- orthorhombic CoZr3Si2 in Pnma: PBEsol density of states within about 0.4 eV of the Fermi level 0.732 states/eV per atom
- cubic InCuPtMg in F-43m, Pd incorporated on the Cu sublattice (Pd_Cu), 1 in 8: r2SCAN+rVV10 density of states within about 0.4 eV of the Fermi level 0.296 states/eV per atom
- trigonal MoTi2CrN4 in P3m1: r2SCAN density of states within about 0.4 eV of the Fermi level 0.587 states/eV per atom
- tetragonal NiPd6Mn in P4/mmm, Fe incorporated on the Ni sublattice (Fe_Ni), 1 in 4: r2SCAN density of states within about 0.4 eV of the Fermi level 0.839 states/eV per atom, spin polarisation near the Fermi level -39.51 %, net spin moment of the cell 31.03 μB, largest spin moment on one atom 4.261 μB